GFN1-xTB (tight binding) predicts that MoW2S4Se2 [P-6m2, No. 187] (remark: doubtful: it relaxed to a cell whose proportions differ from the given one's by over 8%) has a volume of 18.1 Å^3/atom. HSE06 predicts that WRh [P4/nmm] has a compression modulus of 307 GPa.